Calculated properties

Q: What does PET-OMat-S (machine-learned potential) give for PtNiGeSi [Pm]?
A: The polycrystalline shear modulus in the Voigt-Reuss-Hill approximation is 59.45 GPa and the modulus of elasticity (Hill average) is 157.6 GPa.

Task: estimate the MACE-MPA-0 (machine-learned potential) result for HgS₂Se₂Zn₃ [Cm, No. 8].
Answer: polycrystalline shear modulus in the Voigt-Reuss-Hill approximation 22.25 GPa, modulus of elasticity (Hill average) 58.92 GPa, VRH Poisson's ratio 0.324, polycrystalline P-wave velocity 3.954 km s⁻¹, v_t (polycrystal) 2.018 km s⁻¹ and Debye temperature Θ_D from the average sound velocity 235.0 K

Task: estimate the PBE result for CdHg₄S₅ [I4̄m2, No. 119].
Answer: polycrystalline shear modulus in the Voigt-Reuss-Hill approximation 15.92 GPa, modulus of elasticity (Hill average) 43.25 GPa, second-order elastic constant C11 78.37 GPa, second-order elastic constant C12 29.73 GPa, second-order elastic constant C13 45.18 GPa and second-order elastic constant C33 61.71 GPa

Q: What does PET-OMat-S (machine-learned potential) give for Mo4RuCo [R-3m]?
A: The polycrystalline shear modulus in the Voigt-Reuss-Hill approximation is 15.13 GPa, the modulus of elasticity (Hill average) is 44.29 GPa, the second-order elastic constant C11 is 208.9 GPa, the second-order elastic constant C12 is 198.4 GPa, the second-order elastic constant C13 is 181.9 GPa and the second-order elastic constant C33 is 306.4 GPa.

Task: estimate the MACE-MPA-0 (machine-learned potential) result for CoIrAgCu [P3m1].
Answer: polycrystalline shear modulus in the Voigt-Reuss-Hill approximation 56.88 GPa, modulus of elasticity (Hill average) 151.6 GPa, second-order elastic constant C11 287.3 GPa, second-order elastic constant C12 142.3 GPa, second-order elastic constant C13 78.74 GPa and second-order elastic constant C33 217.5 GPa

Q: What does MACE-MPA-0 (machine-learned potential) give for COScTa [P6̄m2, No. 187]?
A: The polycrystalline shear modulus in the Voigt-Reuss-Hill approximation is 128.3 GPa, the modulus of elasticity (Hill average) is 330.2 GPa, the second-order elastic constant C11 is 463.6 GPa, the second-order elastic constant C12 is 184.5 GPa, the second-order elastic constant C13 is 144.7 GPa and the second-order elastic constant C33 is 452.9 GPa.

Q: What does PET-OMat-S (machine-learned potential) give for Al₃GaN₂P₂ [Pm, No. 6]?
A: The polycrystalline shear modulus in the Voigt-Reuss-Hill approximation is 66.30 GPa, the modulus of elasticity (Hill average) is 167.4 GPa, the VRH Poisson's ratio is 0.262, the empirically predicted hardness H_V is 10.01 GPa, the polycrystalline P-wave velocity is 7.909 km s⁻¹ and the v_t (polycrystal) is 4.491 km s⁻¹.

Task: estimate the GFN1-xTB (tight binding) result for AlGa₄P₅ [R3m, No. 160].
Answer: polycrystalline shear modulus in the Voigt-Reuss-Hill approximation 38.97 GPa, modulus of elasticity (Hill average) 98.31 GPa, second-order elastic constant C11 127.3 GPa, second-order elastic constant C12 43.12 GPa, second-order elastic constant C13 35.28 GPa and second-order elastic constant C33 135.5 GPa

Q: What does SevenNet-0 (machine-learned potential) give for NbMoIr6 [P-6m2]?
A: The polycrystalline shear modulus in the Voigt-Reuss-Hill approximation is 74.43 GPa, the modulus of elasticity (Hill average) is 206.6 GPa, the second-order elastic constant C11 is 407.4 GPa, the second-order elastic constant C12 is 264.7 GPa, the second-order elastic constant C13 is 247.9 GPa and the second-order elastic constant C33 is 423.4 GPa.

Task: estimate the PET-OMat-S (machine-learned potential) result for Si₈TaTi₂Zr [C222, No. 21].
Answer: polycrystalline shear modulus in the Voigt-Reuss-Hill approximation 102.1 GPa, modulus of elasticity (Hill average) 246.8 GPa, VRH Poisson's ratio 0.208, polycrystalline P-wave velocity 7.111 km s⁻¹, v_t (polycrystal) 4.316 km s⁻¹ and Debye temperature Θ_D from the average sound velocity 576.3 K

Task: estimate the PET-OMat-S (machine-learned potential) result for AsRbSe₂Sr₃ [P4/mmm, No. 123].
Answer: polycrystalline shear modulus in the Voigt-Reuss-Hill approximation 15.31 GPa, modulus of elasticity (Hill average) 38.83 GPa, second-order elastic constant C11 58.74 GPa, second-order elastic constant C12 5.10 GPa, second-order elastic constant C13 9.64 GPa and second-order elastic constant C33 92.07 GPa

Task: estimate the CHGNet 0.3.0 (machine-learned potential) result for CaCdCo₄O₈ [F4̄3m, No. 216].
Answer: polycrystalline shear modulus in the Voigt-Reuss-Hill approximation 21.42 GPa, modulus of elasticity (Hill average) 59.38 GPa, second-order elastic constant C11 99.88 GPa, second-order elastic constant C12 80.64 GPa, second-order elastic constant C44 36.30 GPa and VRH Poisson's ratio 0.386